DFT results

1. amorphous ternary oxide containing indium and gallium in a mole ratio of 1 to 2, 15 O atoms (those within 4 Å of the defect) at an O vacancy holding one H (charge +1; as H on metal; the missing O was bonded to 1 In and 3 Ga; nearest metals Ga at 1.9 Å, Ga at 1.9 Å, Ga at 2.2 Å, In at 2.3 Å and Ga at 3.4 Å): DFT (r2SCAN) (remark: not checked against measurements; a learned potential made the glass; without the cell's charged background, about 0.2 eV higher per unit of positive charge) mean initial-state O 1s binding-energy shift (relative to the same atoms without the defect) 0.29 eV
2. MgO (Fm3̄m), nearest-neighbor Ga_{Mg}–Sc_{Mg} pair, in its lowest form at each charge: DFT (r2SCAN) (remark: the supercell may bias an open shell's anisotropy; not checked against measurements) slope of the formation energy with tensile biaxial strain in the (001) plane (charge -1, Fermi level at the valence band top, minimum over orientations) -286 meV/%, slope of the formation energy with tensile biaxial strain in the (001) plane (charge -1, Fermi level at the valence band top, maximum over orientations) -243 meV/%, slope of the formation energy with tensile strain under uniaxial stress along [110] (charge -1, Fermi level at the valence band top, minimum over orientations) -159 meV/%, slope of the formation energy with tensile strain under uniaxial stress along [110] (charge -1, Fermi level at the valence band top, maximum over orientations) -71 meV/%
3. bare TiSi₂ (001) substrate (C54 phase), Ti atom (in C6H18N3Ti; bonded to 3 N and H, and to 2 Si of the surface) of reacted TiCp(NMe2)3 (split into C6H18N3Ti (on Si and Ti) and C5H5 (on Ti)), coverage 0.64 per nm²: PBEsol ΔSCF on r2SCAN+rVV10 geometries (remark: its lab check passed, but had no case like this; the thin slab distorts; the surface is metastable, as it has a lower form; other products may be lower; less sure for a transition metal in a compound) core-level Ti 2p3/2 binding-energy shift (relative to the substrate's own line) 1.06 eV
4. amorphous ternary oxide containing indium and gallium in a mole ratio of 1 to 5, O atom (bonded to 3 Ga; 3.40 Å from the defect) at interstitial H (charge +1; as a hydroxyl; nearest metals Ga at 2.3 Å, Ga at 2.5 Å, Ga at 2.7 Å, In at 2.9 Å and In at 3.1 Å): DFT (r2SCAN) (remark: such values missed their lab check; a learned potential made the glass) quadrupole coupling C_Q of ¹⁷O 6.32 MHz, field-gradient asymmetry η 0.56
5. TaB2 (P6/mmm), interstitial Cl, most stable site, Cl next to 1 B: DFT (r2SCAN) (remark: the real crystal is probably full of vacancies, unlike this ideal one) Bader charge of Cl -1.00 e, Bader volume of Cl 12.1 Å³
6. reaction Hf(CH3)2Cp2* → Hf(CH2)(CH3)Cp2* + H* on Hf/N-terminated HfN(100): RPBE//rev-vdW-DF2 (remark: an adsorbed state has a lower form, perhaps behind a barrier; the barrier may be too low, as DFT didn't follow the whole path; the reactant is unbound in this method, so this means little) activation barrier from the adsorbed reactant 1.36 eV
7. clean Si(100)-p(2×2) surface with asymmetric dimers, N atom (bonded to 2 C and Zr, and to Si of the surface; one of 2 alike) of intact adsorbed ZrCp(NMe2)3, coverage 0.85 per nm²: HSE06 ΔSCF on r2SCAN+rVV10 geometries (remark: not checked against measurements; partly dissociated, with a bond stretched by over 18%) core-level N 1s binding-energy shift (relative to N bonded to 2 C and Zr in gaseous ZrCp(NMe2)3, a mean over 3 such atoms) 1.59 eV
8. molybdenum (100) (clean starting surface, added chlorine coverage 7.6 nm⁻²), recoil ejection of Cl from the surface, kick along the outward normal to the Cl atom, which has 2 Cl-Mo bonds to the surface and is outermost, 0.79 nm² cell at 0 K: RPBE on r2SCAN geometries (remark: the same calculation in r2SCAN missed its lab check on differences between elements' cohesive energies) frozen-atom removal energy (to take neutral Cl far away with every atom frozen) 3.82 eV